DFT results

GGA-PBEsol run on Au3InAl (P21/m), (010) surface, 8.5 Å film (remark: doubtful) finished: DOS within ~0.2 eV of EF = 0.333 states/eV per atom
GGA-PBEsol run on LuMn₂Ge₂ (I4/mmm), (100) face, 3.8 Å film finished: DOS within ~0.2 eV of EF = 0.711 states/eV per atom, degree of spin polarisation around EF = -36.57 %, maximum site-projected spin moment = 2.780 Bohr magnetons
r²SCAN run on LuFeNO (P4/mmm), (110) surface, 4.6 Å film finished: DOS within ~0.2 eV of EF = 0.278 states/eV per atom, degree of spin polarisation around EF = -99.99 %, maximum site-projected spin moment = 3.542 Bohr magnetons
GGA-PBEsol run on lanthanum monogermanide (LaGe) (Cmcm), (100) face, 4.5 Å film finished: DOS within ~0.2 eV of EF = 0.616 states/eV per atom
optB88-vdW run on HfIr₂In (I4/mmm), (100) face, 6.4 Å film finished: DOS within ~0.2 eV of EF = 0.759 states/eV per atom
r²SCAN+SOC run on YRuSn₃ (I4mm) finished: DOS within ~0.2 eV of EF = 0.379 states/eV per atom
BEEF-vdW run on ZrTi₅ (P-62m), (10-10) face, 13.3 Å film finished: DOS within ~0.2 eV of EF = 1.448 states/eV per atom
LDA run on TiNiCu₂ (P4/nmm) finished: DOS within ~0.2 eV of EF = 0.517 states/eV per atom
GGA-PBEsol run on Sr₆Sb₃O₂, film with its surfaces parallel to the (101) planes, about 15 Å thick (on the ordered crystal's own axes), with S for the outermost O finished: DOS within ~0.2 eV of EF = 0.551 states/eV per atom
r²SCAN run on CaCo₂Sn₂ (I4/mmm), (101) face, 3.9 Å film finished: DOS within ~0.2 eV of EF = 0.535 states/eV per atom, degree of spin polarisation around EF = 8.70 %, maximum site-projected spin moment = 1.773 Bohr magnetons
GGA-PBEsol run on Pt₂PdIn₄ (R-3m), (10-11) face, 3.6 Å film (remark: doubtful: the k-mesh, or the interpolation on it, may be too coarse) finished: DOS within ~0.2 eV of EF = 0.448 states/eV per atom
r²SCAN+D3(BJ)-ATM run on MgPd₃Au₃ (P6₃/m), (0001) face, 9.3 Å film finished: DOS within ~0.2 eV of EF = 0.250 states/eV per atom